Hf2Si (space group I4/mcm, no. 140), -1.5% [100] uniaxial strain; PET-OMat-S (machine-learned potential); volume: 18.6 Å³ per atom
Ti3Ni4Ge2Si2 (space group Immm), +2% biaxial strain in the (001) plane; DFT-PBEsol; volume: 13.4 Å³ per atom